TaSb2N3 (P4/mmm)
functional: HSE06
computed band gap: 0.00 eV

magnesium zinc cadmium sulfide Mg4ZnCdS6 (C2/m)
functional: r²SCAN
computed band gap: 2.17 eV

KSrAs (F-43m), on the lattice of KSrP
functional: RS-DDH
computed band gap: 2.07 eV

Ca3SSe2 (Immm)
functional: GW (G0W0 from r²SCAN)
computed band gap: 3.91 eV

SnHfO3 (P21/m)
functional: HSE06
computed band gap: 2.45 eV

potassium calcium lead oxide K2CaPbO4 (P2/m)
functional: HSE06
computed band gap: 2.59 eV

V2WRh (P4/mmm)
functional: vdW-DF-cx
computed band gap: 0.00 eV

B2NP (I-42d), -1% axial strain in the [100] direction
functional: M06-SX
computed band gap: 3.29 eV

Nb-W compound Nb3W (Pm-3n)
functional: AM05
computed band gap: 0.00 eV

nickel tungsten oxide NiWO4 (P2/c), -1.5% equibiaxial strain in (100)
functional: r²SCAN+rVV10
remark: not the ground state
computed band gap: 1.86 eV
measured: unstrained NiWO4 (wolframite, P2/c): band gap 2.97 eV

Sc-Ir-Zn compound Sc2Ir3Zn (P-3m1)
functional: r²SCAN+SOC
computed band gap: 0.00 eV

K3BiTe4 (I-43m), on the lattice of K3SbTe4
functional: r²SCAN0
computed band gap: 1.01 eV

zinc bismuth zirconium oxide ZnBi2ZrO6 (R3)
functional: HSE06
computed band gap: 4.25 eV

In3ZnSbTe4 (P1), lattice parameters set to ZnIn3AsTe4 values
functional: HSE06
computed band gap: 1.58 eV

cesium lead antimonide Cs2PbSb2 (Ibam)
functional: HSE06
computed band gap: 0.91 eV

Ag3SeO4F (P-43m)
functional: optB86b-vdW
computed band gap: 0.00 eV